Within PBEsol ΔSCF on r²SCAN+rVV10 geometries, a surface Ti atom (bonded to 5 O, and to O of the adsorbate; 1.3 Å below the adsorbate-free surface's top heavy atom) beside reacted MoO2Cl2 (split into ClMoO2 (on O and Ti) and Cl (on Ti)) on bare rutile TiO2(110) (coverage 0.87 per nm²) (remark: its lab check passed, but had no case like this; other products may be lower; less sure for a transition metal in a compound) is found to have a XPS chemical shift of Ti 2p3/2 from the substrate component of 0.30 eV.
An O atom (of a hydroxyl; neighbours Ga at 1.89 Å (which has 4 O), Ga at 1.99 Å (5 O); H at 0.980 Å; 0.98 Å from the defect) at interstitial H (charge -1; as a hydroxyl; nearest metals Ga at 2.4 Å, Ga at 2.4 Å, In at 2.8 Å, Ga at 2.9 Å and Ga at 3.0 Å) in amorphous mixed oxide of indium, gallium and zinc in the atomic proportions 1:2:1 was studied in LAK ΔSCF on r²SCAN geometries (remark: a learned potential made the glass; it may ionize in a larger cell; metals trap two of the electrons, and in HSE06 such forms are almost never as stable as charge +1; includes a lasting rearrangement of the glass; without the cell's charged background, about 0.2 eV higher per unit of positive charge), where its O 1s XPS binding energy shift vs. the mean over O atoms in the defect-free film equals 2.26 eV.
MgF2 in P42/mnm (rutile-type structure, in tension along [110], other stresses relaxed) was studied in PBEsol, where its tensile stress (true) at 1% extension equals 1.81 GPa, its tensile stress (true) at 2.5% extension equals 4.30 GPa, its tensile stress (true) at 5% extension equals 7.83 GPa and its tensile stress (true) at 7.5% extension equals 10.5 GPa.
The mean spectrum of 8 random O atoms in amorphous mixed oxide of indium, gallium and zinc in the atomic proportions 3:2:1 (defect-free quenched configuration #5, spectral broadening 1 eV, measured ZnO peak used as the energy calibration standard) was studied in LAK with a full core hole on r²SCAN geometries (remark: such values missed their lab check; a learned potential made the glass), where its O K-edge absorption onset at a cross section of 0.25 Mb equals 531.89 eV, its absorption-weighted mean photon energy ⟨E⟩ at the O K edge from 528 to 548 eV equals 538.36 eV and its position of the only O K-edge absorption peak equals 534.0 eV.
Within r²SCAN ΔSCF on r²SCAN+rVV10 geometries, an N atom (in C8H20N2Si; bonded to 2 C and Si) of reacted SiH2(NEt2)2 (split into C8H21N2Si (on Mo) and H (on Mo)) on uncovered (110) face of molybdenum (adsorbate coverage of 0.65 per nm²) (remark: not checked against measurements; other products may be lower) is found to have a core-level N 1s binding-energy shift (relative to N bonded to 2 C and Si in gaseous SiH2(NEt2)2, after adding the adsorbate-free surface's work function) of -0.74 eV, an initial-state part of the N 1s shift (relative to N bonded to 2 C and Si in gaseous SiH2(NEt2)2, after adding the adsorbate-free surface's work function) of 1.19 eV and a final-state (screening) part of the N 1s shift (relative to N bonded to 2 C and Si in gaseous SiH2(NEt2)2, after adding the adsorbate-free surface's work function) of -1.93 eV.
The band of the umbrella of CH3 bonded to C (one mode per cell) at the reacting site after the step Ru(EtCp)2 → C14H17Ru* + H* (Ru(EtCp)2 dissociates at a C-H bond of an ethyl's CH3) on uncovered (111) face of iridium (lateral cell size 1.0 nm²) was studied in r²SCAN+rVV10 (remark: not checked against measurements; the product may have lower forms), where its IR intensity per cell with the field normal to the surface equals 0.1 km/mol.
Within DD-r²SCAN, Mg on In's site next to a vacancy of In in bixbyite In2O3 in Ia-3 (on the In site with 6 O neighbours at a mean 2.18 Å and the In site with 6 O neighbours at a mean 2.19 Å, net spin 2 μB at charge 0 and 1 μB at charge -1) (remark: one vibration describes it poorly; from an extrapolated curve; such values missed their lab check) is found to have an electron–phonon coupling strength (Huang–Rhys factor) in charge state -1, from the geometry of charge state 0 of 62.
the reaction Rh(acac)3* → Rh(acac)2* + acac* on Rh(211) precovered with 0.6 CH3 per nm² (1.78 nm² cell, acac: acetylacetonate) was studied in rev-vdW-DF2 (remark: DFT didn't follow the whole path), where its breaking Rh-O bond distance at the TS equals 2.25 Å, its rigid-slab imaginary frequency at the first-order saddle point, given as a positive number equals 99 cm⁻¹, its total net Bader charge of the adsorbed species in the TS geometry equals -0.92 e and its ZPE(TS) − ZPE(reactant state) equals -0.12 eV.
V_Ga close to the coherent Al₀.₅Ga₀.₅N/GaN(0001) heterointerface, Al₀.₅Ga₀.₅N strained to GaN (depth 1.6 Å in GaN, interface 2 = N-polar (000-1) GaN meeting Al₀.₅Ga₀.₅N, 4 N nearest neighbours) was studied in HSE06 (remark: one site in one model; a metastable level; the defect moves or rebonds away from this site; not converged with the cell's size; this method missed its lab check; includes rebonding), where its vertical CTL from q = +3 to q = +2 with respect to the GaN VBM equals 2.09 eV, its relaxation energy after the vertical transition from charge +3 to +2 equals 1.06 eV, its vertical CTL from q = +2 to q = +3 with respect to the GaN VBM equals -0.06 eV, its relaxation energy after the vertical transition from charge +2 to +3 equals 1.09 eV and its configuration coordinate displacement ΔQ for the +3/+2 transition equals 4.3 amu^½ Å.
Within r²SCAN on r²SCAN+rVV10 geometries, the reaction Si-H + HCl → Si-Cl + H2 of one molecule with one Si-H bond in amorphous hydrogenated silicon with 10 at.% hydrogen content (simulated as H₁₂Si₁₀₈) (one 1.5 Å Si–H bond chosen for a low-energy product, attacked Si bonded to 1 H and 3 Si, leaving H bonded to 1 Si) (remark: not checked against measurements; a learned potential made the glass; some cells of the glass have a lower form) is found to have an insertion energy of the intact molecule from the gas phase to a site beside the bond in the empty glass of 0.45 eV.
One impact of a neutral 75 eV Ar atom on reconstructed bare β-Si₃N₄(0001) (perpendicular incidence, aimed at a spot 0.1 Å from the uppermost Si, trajectory missing an Si 0.6 Å below the top by 0.10 Å and an N at the top by 1.66 Å, substrate temperature 0 K) was studied in r²SCAN molecular dynamics (remark: one trajectory, not a mean), where its closest approach d_min of the incident particle to any N atom equals 1.87 Å, its closest approach d_min of the incident particle to any Si atom equals 1.23 Å, its max. recoil KE of any Si slab atom equals 41.90 eV and its max. recoil KE of any N slab atom equals 17.49 eV.
Within r2SCAN, an O atom (neighbours Ga at 1.86 Å (which has 5 O), Ga at 1.86 Å (3 O); 3.15 Å from the defect) at an O vacancy (charge 0; the missing O was bonded to 3 Ga; nearest metals Ga at 1.5 Å, Ga at 1.7 Å, Ga at 2.5 Å, Ga at 3.3 Å and Ga at 3.5 Å) in amorphous In-Ga-Zn oxide (In:Ga:Zn = 1:4:1) (remark: such values missed their lab check; a learned potential made the glass) is found to have a ¹⁷O C_Q of 6.57 MHz and an EFG tensor asymmetry of 0.40.
Within r²SCAN-D4/SMD//B3LYP-D4, the oxidation of the Si–H bond in the silicon cluster model Si(SiH₃)₃–H by aqueous H₂O₂ (microsolvated by 6 additional waters, 1 mol/L etchant, concerted oxidation) (remark: this method missed its lab check) is found to have an overall free-energy barrier ΔG‡ (25 °C, largest climb from the reactants or any earlier minimum) of 103.3 kJ/mol and a log10 of the reaction rate per bond in 1/s from the Eyring equation at 25 °C with 1 M etchant of -5.3.
Within ωB97M-V/C-PCM//B3LYP-D4, the wet-chemical oxidation of SiGe by aqueous H₂O₂ as modeled at the Si-Si bond of the SiF₃-Si(SiH₃)(GeH₃)₂ cluster (extra explicit H2O: 3, etchant: 1 mol/L, reaction type: multistep oxidation) (remark: this method missed its lab check) is found to have a free energy of the pre-reaction complex with respect to the isolated reactants at 25 °C of 31.0 kJ/mol, a Gibbs energy of activation for TS1 measured from the separated reactants (Si-O formation and H transfer, 25 °C) of 39.0 kJ/mol, a ΔG of the adduct intermediate with respect to the separate reactants at 25 °C of 46.3 kJ/mol, a Gibbs energy of the second transition state relative to the separated reactants (2 Si-O bonds form, Si-Si breaks, O-O breaks and H transfer, 25 °C) of 76.3 kJ/mol and a G(product complex) − G(separated reactants) at 25 °C of -478.0 kJ/mol.
Within r²SCAN-D4//ωB97X-D3(BJ), gaseous Rh(CH3CH2O)F5 (remark: spin-contaminated; a ground state's spin is unsure; a species has a lower, rearranged form) is found to have an energy of the quartet relative to the doublet of -19.9 kJ/mol.
Within r²SCAN+rVV10 on r²SCAN geometries, one impact of a neutral 50 eV Ar atom on fluorinated monoclinic HfO₂(-111) surface with 18.3 F atoms per nm² (incident at 75° from the normal, on a line that passes 0.66 Å from F 1.8 Å above the top and 1.29 Å from F 1.0 Å above the top, slab at 0 K, at the moment of the greatest force on the projectile) (remark: not checked against measurements; one trajectory, not a mean) is found to have a potential energy relative to the slab at rest and the projectile at infinity of 10.78 eV.
Within r2SCAN, a Ga atom (bonded to 4 O; 3.49 Å from the defect) at an O vacancy (charge +2; the missing O was bonded to 2 Ga and 1 Zn; nearest metals Ga at 2.7 Å, Ga at 3.2 Å, Ga at 3.3 Å, Zn at 3.4 Å and Ga at 3.5 Å) in amorphous Ga-Zn oxide (Ga:Zn = 1:1) (remark: such values missed their lab check; a learned potential made the glass; includes a lasting rearrangement of the glass) is found to have a C_Q(⁷¹Ga) of 12.4 MHz and an EFG tensor asymmetry of 0.71.
Within RPBE//rev-vdW-DF2, the reaction Si3H8* → SiH3SiH2SiH2* + H* on Ni-terminated δ-Ni2Si(100) (axes b < a < c) precovered with 2.9 CH2CHCH2 per nm² (1.05 nm² cell) (remark: the layer rearranges into a higher form than its reference, and a lower one may exist; an adsorbate has partly split) is found to have a reverse reaction barrier with respect to separately adsorbed products of 0.43 eV.
Within LAK on r²SCAN geometries, a Zn atom (bonded to 5 O; 3.85 Å from the defect) at an O vacancy holding one H (charge +1; as H on metal; the missing O was bonded to 3 Zn; nearest metals Zn at 1.7 Å, Zn at 1.8 Å, Zn at 2.7 Å, Zn at 2.9 Å and Zn at 3.2 Å) in amorphous In-Zn-O with In:Zn = 1:2 (remark: such values missed their lab check; a learned potential made the glass) is found to have a ⁶⁷Zn quadrupole coupling constant (C_Q) of 11.7 MHz.
Within LDA, a parallel bilayer of CdI2-type ZnBr2 sliding from AbC AbC to AbC BcA stacking (sites labeled bottom to top, uppercase for anions and lowercase for cations) (remark: not checked against measurements; the LDA lacks long-range dispersion) is found to have an AbC AbC-stacked interlayer binding energy of 7.59 meV/Å^2.
the SiH₄* → SiH₃* + H* step on Si-terminated t-WSi₂(112) at a CH₃ precoverage of 4.8 nm⁻² (simulation cell of 1.24 nm² in the surface plane) was studied in RPBE//rev-vdW-DF2 (remark: the saddle is mainly another motion than the bond's breaking), where its reverse reaction barrier with respect to separately adsorbed products equals 1.02 eV and its saddle-point energy with respect to the gaseous reactant equals 1.50 eV.
Within HSE06, Mg on Si's site next to S on O's site in α-quartz SiO2 in P3221 (in its lowest form at each charge) (remark: the supercell may bias an open shell's anisotropy; not checked against measurements) is found to have a (-1/-2) charge transition level above the VBM at -1.5% hydrostatic volume change of 4.356 eV, a (-1/-2) charge transition level above the VBM at +1.5% hydrostatic volume change of 4.294 eV, an ε(-1/-2) − E_VBM at -2% biaxial (001) strain of 4.385 eV, an ε(-1/-2) − E_VBM at +2% biaxial (001) strain of 4.238 eV, an ε(-1/-2) − E_VBM for the lowest-energy orientation under [100] uniaxial stress at -1% strain of 4.356 eV and an ε(-1/-2) − E_VBM for the lowest-energy orientation under [100] uniaxial stress at +1% strain of 4.297 eV.
Bi diffusion via vacancies in zirconium(III) nitride in Fm-3m, no. 225 (substituting for Zr, as a complex with a vacant Zr site) was studied in r2SCAN (remark: not checked against measurements), where its solute–vacancy binding enthalpy at 0 K (positive when the pair is bound) equals 0.30 eV.
the aqueous reaction Si(OH)₃-CH₃ + H2O (Si–C cleavage, low-k organosilicate cluster model) (2 additional explicit water molecules, pure water, direct pathway without an adduct) was studied in ωB97M-V/C-PCM//B3LYP-D4 (remark: this method missed its lab check; the change with temperature is unreliable), where its per-bond log10 TST rate (rate in s⁻¹) in water alone at T = 80 °C equals -21.7 and its per-bond log10 TST rate (rate in s⁻¹) in water alone at T = 160 °C equals -17.2.